Calculated properties

LaYRh4Si4 in P4/mmm by DFT-r2SCAN => shear modulus of elasticity 87.4 GPa, E 218 GPa, Poisson's coefficient ν 0.24, crystallographic density D_x 7.37 g/cm³, inverse volume compressibility 139 GPa, A^U 0.46
Sr2Ag2Au in C2/m by DFT-r2SCAN => shear modulus of elasticity 16.6 GPa, E 43.4 GPa, Poisson's coefficient ν 0.31, crystallographic density D_x 7.02 g/cm³, inverse volume compressibility 36.7 GPa, A^U 0.43
La2NiIn in P4/mmm by DFT-r2SCAN => shear modulus of elasticity 16.2 GPa, E 44.3 GPa, Poisson's coefficient ν 0.37, crystallographic density D_x 7.13 g/cm³, inverse volume compressibility 55.0 GPa, A^U 0.22
Y2AuZn16 in R3m by DFT-r2SCAN => shear modulus of elasticity 56.0 GPa, E 141 GPa, Poisson's coefficient ν 0.26, crystallographic density D_x 7.95 g/cm³, inverse volume compressibility 98.3 GPa, A^U 0.06
Ta5NbW6 in Immm by DFT-r2SCAN => shear modulus of elasticity 73.0 GPa, E 200 GPa, Poisson's coefficient ν 0.37, crystallographic density D_x 17.3 g/cm³, inverse volume compressibility 254 GPa, A^U 0.16
CsLa3F10 in Fm-3m by DFT-r2SCAN => shear modulus of elasticity 32.8 GPa, E 85.9 GPa, Poisson's coefficient ν 0.31, crystallographic density D_x 5.15 g/cm³, inverse volume compressibility 75.5 GPa, A^U 0.08
HfTiAsP in P-3m1 by DFT-r2SCAN => shear modulus of elasticity 87.5 GPa, E 217 GPa, Poisson's coefficient ν 0.24, crystallographic density D_x 7.88 g/cm³, inverse volume compressibility 138 GPa, A^U 0.58
SrPtAgGa2 in P4/nmm by DFT-r2SCAN => shear modulus of elasticity 21.7 GPa, E 59.8 GPa, Poisson's coefficient ν 0.38, crystallographic density D_x 8.48 g/cm³, inverse volume compressibility 82.7 GPa, A^U 1.1
Zr3Rh2PdZn2Al in Amm2 by DFT-r2SCAN => shear modulus of elasticity 40.9 GPa, E 112 GPa, Poisson's coefficient ν 0.37, crystallographic density D_x 8.06 g/cm³, inverse volume compressibility 148 GPa, A^U 2.2
ZrCl4 (zirconium chloride) in Pca21 by r²SCAN+rVV10 => shear modulus of elasticity 8.0 GPa, E 20.1 GPa, Poisson's coefficient ν 0.25, crystallographic density D_x 2.85 g/cm³, inverse volume compressibility 12.8 GPa, A^U 0.97 [expt.: ZrCl4 (monoclinic, P2/c): density 2.803 g/cm³ (288 K)]
TiMnPd2 in I4/mmm by DFT-r2SCAN => shear modulus of elasticity 66.5 GPa, E 175 GPa, Poisson's coefficient ν 0.31, crystallographic density D_x 8.72 g/cm³, inverse volume compressibility 154 GPa, A^U 1.0
Sr2Ge2S5 in P21/c by DFT-r2SCAN => shear modulus of elasticity 21.4 GPa, E 53.9 GPa, Poisson's coefficient ν 0.26, crystallographic density D_x 3.68 g/cm³, inverse volume compressibility 36.8 GPa, A^U 0.36